Computed values

Task: estimate the r2SCAN result for trigonal Hf$_{4}$La$_{3}$N$_{3}$ (P$\bar{3}$, trigonal) (remark: the magnetic order is undecided).
Answer: largest atomic moment 0.09 μB, magnetisation 0.01 T and size of the spin polarisation at Fermi level 5 %

Q: What does r2SCAN give for a (011)-oriented surface of monoclinic Ti$_{3}$Cu$_{4}$O$_{8}$ (P2/c, monoclinic)?
A: The surface energy is 0.63 J/m².